Formula & System & Method & Remark & Areal density of contacts from the film's Zr to the electrode's Al [per nm²] & Shortest length of contacts from the film's Zr to the electrode's Al [Å] & Mean length of contacts from the film's Zr to the electrode's Al [Å] & Areal density of contacts from the film's Hf to the electrode's Ru [per nm²] & Shortest length of contacts from the film's Hf to the electrode's Ru [Å] & Mean length of contacts from the film's Hf to the electrode's Ru [Å] \\
\hline
short-circuited RuAl(110)/Hf$_{0.5}$Zr$_{0.5}$O$_{2}$(001)/RuAl(110) capacitor with a ferroelectric Pca2_1 film & 8 cation planes thick, ordered alloy, CsCl-type RuAl strained to fit the film, abrupt single-domain model, polarization counted from cubic fluorite, with 1/2 N added for each outermost cation at its top interface, polarized away from the top interface, at the interface that the polarization points away from & r2SCAN+rVV10 & not checked against measurements & 5.0 & 2.98 & 3.24 & 6.3 & 2.99 & 3.39 \\